Simulation summary

compound	symmetry	system	method	result
rhombohedral B<sub>12</sub>AsP	R3m	C<sub>B</sub> (site 1 of 4), 1/48 substitution	DFT-r2SCAN	substitutional energy 3.06 eV
(11-20)-oriented trigonal magnesium zinc oxide MgZnO<sub>2</sub> surface	P3m1	9.9 Å slab	WC	electron affinity χ 3.46 eV
cubic Ti<sub>3</sub>Sb	-	P<sub>Sb</sub>, 25% P-doped	DFT (LDA)	mean density of states in a window of roughly ±0.4 eV centred on E<sub>F</sub> 1.286 states/eV per atom
(010)-oriented orthorhombic silver sulfide Ag<sub>2</sub>S surface	Cmcm	14.8 Å slab	DFT-r2SCAN	ionization potential 6.14 eV
HfTa2C3	P-3m1	neutral Ta vacancy (site 1 of 3), 48-atom cell, from the pure elements	PET-OMat-S (machine-learned potential)	ΔE<sub>f</sub> 4.87 eV
orthorhombic HfSiO<sub>4</sub>	Cmmm	V<sub>Si</sub><sup>0</sup>, supercell size: 24 atoms, reference: pure elements	DFT-PBEsol	ΔE<sub>f</sub> 12.56 eV
rhombohedral CdZnTi2O6	R3, no. 146	-	DFT-PBEsol	theoretical max. energy gap near E<sub>F</sub> 3.076 eV; theoretical E<sub>gap</sub> (HOMO-LUMO) 3.076 eV
orthorhombic Li<sub>4</sub>Si<sub>2</sub>PN<sub>3</sub>	Amm2	-	DFT-PBE	m<sub>e</sub>* 0.35 m₀